Calculated properties

crystal	space group	case	functional	result
ordered Hf₀.₅Zr₀.₅O₂	No. 7	Sr-Ta pair (Sr(Hf)–Ta(Hf)), polar orthorhombic phase, Hf and Zr in alternate (001) planes, charge -1, atom: Sr with 8 O at 2.26 to 3.08 Å, part of the defect	DFT-r2SCAN	ground-state Bader charge of Sr 1.59 e
one Sr atom on suspended single-layer 1T-PtSe₂ with a closest-spaced pair of V_Se, one per face	-	at the site where it adsorbs	r2SCAN+rVV10	Bader charge on the Sr atom 1.51 e; Hirshfeld atomic spin moment, Sr 0.00 μB; total spin moment of the cell 0.0 μB; nearest-neighbour Sr–Pt distance 2.85 Å; nearest-neighbour Sr–Se distance 2.98 Å
Sr/1H-MoTe₂ monolayer with one upper-face Te monovacancy (one Sr atom, no substrate)	-	adsorption site on approach from below	r2SCAN+rVV10	Bader charge on the Sr atom 1.46 e; Hirshfeld atomic spin moment, Sr 0.01 μB; total spin moment of the cell 2 μB; nearest-neighbour Sr–Te distance 3.08 Å